Calculated properties

## CuAu3Zn8 in Fmmm
r2SCAN results
E_form: -0.13 eV/atom

## CaPbGa4O8 in Imm2
r2SCAN results
E_form: -2.13 eV/atom